Simulation summary

1. gas-phase proton-transfer reaction SiHCl3 + PH3 → PH2SiHCl2 + HCl: PBE0-D3(BJ)//ωB97X-D3(BJ) (remark: the same calculation in ωB97M-V missed its lab check on activation energies) activation enthalpy at 298 K relative to the separated reactants on the singlet surface 139.7 kJ/mol
2. the gas-phase protolysis SiHCl3 + CH3CH2OH → SiHCl2OCH2CH3 + HCl: PBE0-D3(BJ)//ωB97X-D3(BJ) (remark: the same calculation in ωB97M-V missed its lab check on activation energies; part of the path wasn't followed, so the barrier may be higher) activation enthalpy at 298 K relative to the separated reactants on the singlet surface 37.2 kJ/mol
3. gas-phase protolysis Pt(CH3)(cod)F + HF → Pt(cod)F2 + CH4, cod: 1,5-cyclooctadiene: PBE0-D3(BJ)//ωB97X-D3(BJ) (remark: the same calculation in ωB97M-V missed its lab check on activation energies) activation enthalpy at 298 K relative to the separated reactants on the singlet surface 113.7 kJ/mol
4. metathesis reaction InH2(CH3) + SiH4 → InH3 + SiH3CH3 in the gas phase: r2SCAN-D4//ωB97X-D3(BJ) (remark: not checked against measurements) activation enthalpy at 298 K relative to the separated reactants on the singlet surface 111.5 kJ/mol
5. the gas-phase silylation SiBr4 + SiHCl3 → SiBr3SiCl3 + HBr: ωB97M-V//ωB97X-D3(BJ) (remark: not checked against measurements) activation enthalpy at 298 K relative to the separated reactants on the singlet surface 284.4 kJ/mol
6. gas-phase oxidative addition Ru(cymene) + H2S → RuH(cymene)(SH), cymene: p-cymene: PBE0-D3(BJ)//ωB97X-D3(BJ) (ωB97X-V for some structures) (remark: the same calculation in ωB97M-V missed its lab check on activation energies) activation enthalpy at 298 K relative to the separated reactants on the triplet surface -94.7 kJ/mol
7. metathesis reaction CrO2Cl2 + SiH2I2 → CrO2ClI + SiH2ClI in the gas phase: r2SCAN-D4//ωB97X-D3(BJ) (remark: not checked against measurements) activation enthalpy at 298 K relative to the separated reactants on the singlet surface 99.8 kJ/mol
8. the gas-phase protolysis MoCl3I2 + HI → MoCl2I3 + HCl: PW6B95-D3(BJ)//ωB97X-D3(BJ) (remark: the same calculation in ωB97M-V missed its lab check on activation energies) enthalpy of the doublet transition state relative to the separated reactants at 298 K 14.1 kJ/mol
9. the gas-phase abstraction Pt(CH3)2(CO)2 + Cl → Pt(CH2)(CH3)(CO)2 + HCl: PW6B95-D3(BJ)//ωB97X-D3(BJ) (remark: the same calculation in ωB97M-V missed its lab check on activation energies; the saddle lies below the separated products) enthalpy of the doublet transition state relative to the separated reactants at 298 K -38.4 kJ/mol
10. the gas-phase abstraction CoH(PF3)4 + Cl → Co(PF3)4 + HCl: ωB97M-V//ωB97X-D3(BJ) (ωB97X-V for some structures) (remark: this method missed its lab check on activation energies) enthalpy of the doublet transition state relative to the separated reactants at 298 K -87.9 kJ/mol
11. metathesis reaction MoF5 + BCl3 → MoClF4 + BCl2F in the gas phase: ωB97M-V//ωB97X-D3(BJ) (remark: not checked against measurements) enthalpy of the doublet transition state relative to the separated reactants at 298 K -19.1 kJ/mol
12. the gas-phase abstraction Hf(CH3O)4 + O → Hf(CH3O)3(HCHO) + OH: PW6B95-D3(BJ)//ωB97X-D3(BJ) (remark: the same calculation in ωB97M-V missed its lab check on activation energies) activation enthalpy at 298 K relative to the separated reactants on the triplet surface -27.3 kJ/mol
13. silylation channel of the gas-phase SiH2I2 + SiHCl3 reaction leading to SiHI2SiCl3 + H2: ωB97M-V//ωB97X-D3(BJ) (remark: not checked against measurements) activation enthalpy at 298 K relative to the separated reactants on the singlet surface 277.5 kJ/mol
14. gas-phase reaction between SiH(CH3)3 and CH3 yielding SiH(CH2)(CH3)2 and CH4 by abstraction: ωB97M-V//ωB97X-D3(BJ) (remark: this method missed its lab check on activation energies) enthalpy of the doublet transition state relative to the separated reactants at 298 K 51.2 kJ/mol
15. metathesis reaction MoO2Cl2 + Ga(CH3)3 → MoO2(CH3)Cl + Ga(CH3)2Cl in the gas phase: r2SCAN-D4//ωB97X-D3(BJ) (remark: not checked against measurements) activation enthalpy at 298 K relative to the separated reactants on the singlet surface -11.0 kJ/mol
16. gas-phase reaction Mo((CH3)3CN)2(N(CH3)2)2 + SiH3OH → Mo((CH3)3CN)2(N(CH3)2)(OSiH3) + HN(CH3)2, second reactant: a molecular model of a lone silanol, in its smallest model; surface modeled: silica: PW6B95-D3(BJ)//ωB97X-D3(BJ) (remark: not checked against measurements) activation enthalpy at 298 K relative to the separated reactants on the singlet surface -14.5 kJ/mol